- F-43m phase of AlAs with Sn-for-Al substitution at 6.25% of the Al positions (doping level 1.4×10²¹ cm⁻³), periodic dopants in charge state q = 0, undoped lattice parameters from r2SCAN, w/o SOC: HSE06 on r²SCAN geometries (remark: not checked against measurements; unreliable, as the coarse k-mesh may polarize the carriers falsely) minority-spin VBM minus majority-spin VBM 0.010 eV, minority-spin CBM minus majority-spin CBM 0.105 eV